{"formula": "CuAgZn₆", "sg": "Pmm2", "xc": "r²SCAN", "electrons per atom (filled shells, Cu 3d)": 9.8, "band centre from the Fermi level (filled shells, Cu 3d) [eV]": -3.45, "electrons per atom (filled shells, Ag 4d)": 9.8, "band centre from the Fermi level (filled shells, Ag 4d) [eV]": -5.74, "electrons per atom (filled shells, Zn 3d)": 10, "band centre from the Fermi level (filled shells, Zn 3d) [eV]": -7.93}
{"formula": "La₂Ga₃", "sg": "Cmcm", "xc": "r²SCAN", "shear modulus [GPa]": 38.6, "Young's modulus [GPa]": 95.2, "Poisson ratio": 0.23, "density [g/cm³]": 6.31, "hydrostatic bulk modulus [GPa]": 58.8, "universal anisotropy index": 0.42}
{"formula": "C4H12Cl4S2Zr", "sg": "Cc", "xc": "r2SCAN+rVV10", "electron density of states mass [m_e]": 13, "effective density of conduction states at 300 K [per cm³]": 1.2e+21, "distance to the next conduction band [eV]": 0.00, "hole mass [m_e]": 8.6, "hole density of states mass [m_e]": 10, "effective density of valence states at 300 K [per cm³]": 8.4e+20}
{"formula": "CuNiO₂", "sg": "P6₃/mmc", "xc": "r2SCAN+U", "interband ε2 (0.5 eV)": 26, "interband ε2 (0.75 eV)": 4.9, "interband ε2 (1 eV)": 4.2, "interband ε2 (1.25 eV)": 5.2, "interband ε2 (1.5 eV)": 4.0, "interband ε2 (2 eV)": 4.6}
{"formula": "Ba₂RhIrSi₂", "sg": "P4̄m2", "xc": "r2SCAN+rVV10", "shear modulus [GPa]": 23.7, "Young's modulus [GPa]": 58.4, "Poisson ratio": 0.23, "density [g/cm³]": 6.28, "hydrostatic bulk modulus [GPa]": 26.6, "universal anisotropy index": 6.1}
{"formula": "Ru₄Al₃Si", "sg": "R3̄m", "xc": "r²SCAN", "unscreened plasma energy of free electrons [eV]": 6.71, "least unscreened plasma energy over polarisations [eV]": 6.29, "lowest plasmon [eV]": 1.98, "width of clear window above plasmon [eV]": 0.00, "plasmonic quality −ε1/ε2 at 633 nm": 0.11, "sunlight absorbed by an opaque piece [%]": 36}
{"formula": "AuSn₃Te₂", "sg": "I4/mmm", "xc": "r2SCAN+rVV10", "reflectance (450 nm) [%]": 73, "reflectance (550 nm) [%]": 71, "reflectance (633 nm) [%]": 66, "reflectance (650 nm) [%]": 66}
{"formula": "Mg₂Ga₂SeS₄", "sg": "P3̄m1", "xc": "r2SCAN+rVV10", "electrons per atom (filled shells, Ga 4s)": 1.0, "band centre from the valence band top (filled shells, Ga 4s) [eV]": -8.62, "electrons per atom (filled shells, Ga 4p)": 1.6, "electrons per atom (filled shells, Se 4p)": 5.4, "band centre from the valence band top (filled shells, Se 4p) [eV]": -2.16, "electrons per atom (filled shells, S 3p)": 4.8}
{"formula": "LiBiI₄", "sg": "P2/m", "xc": "r2SCAN+rVV10", "electron mass (along b) [m_e]": 0.22, "electron mass (normal to the ab plane) [m_e]": 0.58, "electron mass (along a) [m_e]": 0.73}
{"formula": "Cu₄Al", "sg": "P2₁/m", "xc": "r²SCAN", "plasma frequency [eV]": 7.60, "rms Fermi velocity [×10⁵ m/s]": 9.72, "resistivity times mean free path [×10⁻¹⁶ Ω m²]": 8.63, "lowest plasma frequency [eV]": 6.44, "highest plasma frequency [eV]": 8.95, "resistivity times mean free path along best axis [×10⁻¹⁶ Ω m²]": 6.34}
{"formula": "TlCdRhCl₆", "sg": "P312", "xc": "r2SCAN+rVV10", "field gradient Vzz (Tl) [×10²¹ V/m²]": -6.79, "field gradient's asymmetry (Tl)": 0.00, "field gradient Vzz (Cd) [×10²¹ V/m²]": 3.24, "field gradient's asymmetry (Cd)": 0.00, "field gradient Vzz (Rh) [×10²¹ V/m²]": 0.29, "field gradient's asymmetry (Rh)": 0.00}
{"formula": "Mg5PdAu2Sn2", "sg": "P4/mbm", "xc": "r²SCAN", "resistivity times mean free path along worst axis [×10⁻¹⁶ Ω m²]": 19.1}
{"formula": "Cs2EuBr4", "sg": "I4/mmm", "xc": "r2SCAN+rVV10", "site moments (Eu) [μB]": 6.87}
{"formula": "PbI2", "sg": "P63mc", "xc": "r2SCAN+rVV10 shifted to the HSE06 gap", "onset of direct absorption at 1 per μm [eV]": 3.25, "computed onset above band gap [eV]": 0.32, "onset of direct absorption at 10 per μm [eV]": 3.73, "direct absorption at 589 nm [per μm]": 0.00, "efficiency of an ideal solar cell 0.5 μm thick by direct absorption [%]": 3.1}
{"formula": "Na₂Mn₂CrO₆", "sg": "C2", "xc": "r2SCAN+U", "magnetisation [T]": 0.19}
{"formula": "K₃NaP₂O₇", "sg": "C222₁", "xc": "r²SCAN", "electron density of states mass [m_e]": 0.52, "effective density of conduction states at 300 K [per cm³]": 9.5e+18, "distance to the next conduction band [eV]": 0.72, "hole mass [m_e]": 26, "hole density of states mass [m_e]": 17, "effective density of valence states at 300 K [per cm³]": 1.8e+21}
{"formula": "Tb2InGe2", "sg": "P4/mbm", "xc": "r²SCAN", "shear modulus [GPa]": 37.3, "Young's modulus [GPa]": 96.0, "Poisson ratio": 0.29, "density [g/cm³]": 8.42, "hydrostatic bulk modulus [GPa]": 73.7, "universal anisotropy index": 0.69}
{"formula": "Fr₂TlCuBr₆", "sg": "Fm3̄m", "xc": "r2SCAN+rVV10", "volume [Å³ per atom]": 32.1}
{"formula": "EuSO4", "sg": "Pnma", "xc": "r²SCAN", "field gradient Vzz (Eu) [×10²¹ V/m²]": 9.56, "field gradient's asymmetry (Eu)": 0.80, "quadrupole coupling size (Eu) [MHz]": 209, "highest NQR line (Eu) [MHz]": 57.1, "field gradient Vzz (S) [×10²¹ V/m²]": -0.59, "field gradient's asymmetry (S)": 0.91}
{"formula": "melilite-type Ho₂Be₂SiO₇", "xc": "r²SCAN", "elastic constant (C11) [GPa]": 329, "elastic constant (C12) [GPa]": 129, "elastic constant (C13) [GPa]": 95.3, "elastic constant (C33) [GPa]": 308, "elastic constant (C44) [GPa]": 85.0, "elastic constant (C66) [GPa]": 116}
{"formula": "Na₃Pr(BO₃)₂", "sg": "P2₁/c", "xc": "r²SCAN", "hole mass (at 9° from a) [m_e]": 2.5, "hole mass (along b) [m_e]": 29, "hole mass (at 9° from the normal to the ab plane) [m_e]": 34}
{"formula": "TbTaO4", "sg": "P2/c", "xc": "r²SCAN", "electron density of states mass [m_e]": 2.9, "effective density of conduction states at 300 K [per cm³]": 1.2e+20, "distance to the next conduction band [eV]": 0.13, "hole mass [m_e]": 2.2, "hole density of states mass [m_e]": 2.3, "effective density of valence states at 300 K [per cm³]": 8.6e+19}
{"formula": "TiTaS3", "sg": "P21/m", "xc": "r²SCAN", "nearest neighbours (Ta–S) [Å]": 2.39, "nearest neighbours (Ti–S) [Å]": 2.41}
{"formula": "RbMg₄Sb₃", "sg": "P4/mmm", "xc": "HSE", "computed least direct gap [eV]": 1.58, "computed band gap with spin-orbit coupling [eV]": 1.18, "computed least direct gap with spin-orbit coupling [eV]": 1.41}